clean Si(100)-p(2×2) with buckled dimers, surface Si atom (bonded to 3 Si, and to Ta of the adsorbate; 0.3 Å below the adsorbate-free surface's top heavy atom) beside intact adsorbed TaF5, coverage = 0.85/nm2 by r2SCAN ΔSCF on r2SCAN+rVV10 geometries (remark: its lab check passed, but had no case like this; partly dissociated, with a bond stretched by over 18%) → BE(Si 2p3/2) relative to E_vac of the surface prior to adsorption (single-line experimental calibration) 103.99 eV, EB(Si 2p3/2) − EB(substrate Si 2p3/2) -0.26 eV, initial-state part of BE(Si 2p3/2) − BE(substrate Si 2p3/2) -0.32 eV, final-state (screening) contribution to the Si 2p3/2 binding energy shift from the substrate line 0.06 eV